DFT results

Calculations on an ordered monolayer of the alcohol C8H18O (R-OH → RO* + ½ H2, R = octyl) on clean Rh(111) single-crystal surface (packing density 5.36 molecules/nm², 1 per supercell) with rev-vdW-DF2 (remark: this kind of calculation missed its lab check; such changes were mostly too negative) yield a Φ_coated − Φ_uncoated of -1.66 eV.

Calculations on a single Zr adatom at a close-packed step of Cu(100) with RPBE (remark: the same calculation in r2SCAN+rVV10 missed its lab check on metal adatoms; the adatom is metastable, as it's lower once it enters or rearranges the surface) yield an adsorption energy of the adatom attached to the step from the lower terrace, free-atom reference (negative = bound) of -4.633 eV.